Formula  Symmetry  Case  Functional  Remark  ¹³⁹La isotropic hyperfine coupling constant [MHz]  Anisotropic HF constant b of ¹³⁹La (defined by A∥ = a + 2b) [MHz]
hexagonal La2O3  P-3m1  Al on La's site next to N on O's site, charge 0, spin 1/2, on the O site with 6 La at a mean 2.73 Å, about Cs symmetry, nucleus: La with 6 O at 2.38 to 2.75 Å and 1 N at 2.70 Å, 2.7 Å from the atom with the most spin, mean of 2 alike  DD-PBE0 on HSE06 geometries  this charge is never the stable one; the isotropic part lacks core polarization  -17.3  2.94